## In3GaAs2Sb2 (010) surface in Cm, #8, 8.8 Å film
HSE06 hybrid DFT results
calculated smallest direct gap: 1.375 eV

## Cs2SnBrI5 in I4mm, #107, Sn-site Nb, 1 in 4
PBE0 results
calculated gap between filled and empty levels: 1.536 eV
net spin moment of the cell: 1 μB
largest spin moment on one atom: 0.868 μB